{"formula": "an N vacancy near the interface of Si3N4 on the polar faces of Al0.25Ga0.75N", "case": "1.4 Å into the Al0.25Ga0.75N from interface 1, the metal face, (0001), of Al0.25Ga0.75N against Si3N4, at a site bonded to 4 Ga", "xc": "HISS", "remark": "one site in one model; the same calculation in HSE06 missed its lab check", "transition level above valence band of Al0.25Ga0.75N (+3/+1) [eV]": 1.08, "transition level above valence band of Al0.25Ga0.75N (+1/0) [eV]": 3.81, "transition level above valence band of Al0.25Ga0.75N (0/-1) [eV]": 4.02}